Calculated properties

Q: What does HSEsol give for trigonal SnSSe in P3m1 (P3m1 order with 40% unlike pairs) (remark: doubtful: it includes the strain energy of another functional's geometry)?
A: The E − E(P3m1 order, 20% unlike pairs) is 2.782 meV/atom.